Crystal; Space group; System; Theory; Remark; Result
Sc2Zr2Ag(110) surface; I4/mmm; 4.5 Å film; r²SCAN+D3(BJ); doubtful; density of states within about 0.2 eV of the Fermi level 1.247 states/eV per atom
ZrIrGa2(010) surface; Cmcm; 9.7 Å film; HSE06; -; density of states within about 0.2 eV of the Fermi level 0.513 states/eV per atom
SrLa5Au6(010) surface; Cmmm; 7.9 Å film; r²SCAN+SOC; -; density of states within about 0.2 eV of the Fermi level 0.854 states/eV per atom
Ba3LaS4(010) surface; P2/c; 8.7 Å film; HISS; -; density of states within about 0.2 eV of the Fermi level 0.472 states/eV per atom
ScZr4Ru5(110) surface; P4/mmm; 4.6 Å film; PBEsol; doubtful; density of states within about 0.2 eV of the Fermi level 0.803 states/eV per atom
V3Cr; Immm; -; PBEsol; -; "density of states within about 0.2 eV of the Fermi level 1.229 states/eV per atom; mean Fermi velocity 3.359 10⁵ m/s"
TaNb2Al9; C2/m; (100) surface, 8.5 Å film; optB88-vdW; -; density of states within about 0.2 eV of the Fermi level 0.805 states/eV per atom
TiVO4; -; (010) thin film, about 8 Å thick ({100} on the underlying tetragonal axes), with Se for the outermost O; PBEsol; -; "density of states within about 0.2 eV of the Fermi level 0.499 states/eV per atom; spin polarisation near the Fermi level 76.11 %; largest spin moment on one atom 0.863 μB"
MnFeAl2(110) surface; Cmcm; 12.2 Å film; HSE06; -; "density of states within about 0.2 eV of the Fermi level 0.332 states/eV per atom; spin polarisation near the Fermi level -23.13 %; largest spin moment on one atom 3.840 μB"
Nb4Mo3Cr(110) surface; P4/mmm; 4.5 Å film; PBEsol+SOC; -; "density of states within about 0.2 eV of the Fermi level 1.403 states/eV per atom; largest spin moment on one atom 1.352 μB; largest orbital moment on one atom, in size 0.017 μB"
La2CoAg(010) surface; P21/m; 6.7 Å film; PBEsol; -; density of states within about 0.2 eV of the Fermi level 0.722 states/eV per atom
MgIn6Sn2; P-3m1; (10-10) surface, 9.0 Å film; LDA; doubtful; density of states within about 0.2 eV of the Fermi level 0.309 states/eV per atom